Computed values

Crystal, Symmetry, Method, Result
LuMg₂SbO₆, R3, HSE06, net magnetic moment 0.00 μB/atom
half-Heusler LiAlSi, -, "a calculation of effective masses (r2SCAN on HSE06's structure, without spin-orbit coupling)", distance from the holes' edge to the other spin's 0.00 eV; mean mass of the heavier carrier in r2SCAN 0.27 mₑ